First-principles data

Q: What does r2SCAN give for CuCaO2 (space group No. 65) (uniaxial [001] strain of +0.5%)?
A: The density of states within about 0.2 eV of the Fermi energy is 0.272 states/eV per atom, the ΔE vs. the undeformed cell is 0.174 meV/atom and the uniaxial stress (+ tensile, − compressive) is 0.963 GPa.

Q: What does MEAM (force field) give for FeCr3 (space group No. 194)?
A: The atomic volume is 12.0 A^3/atom.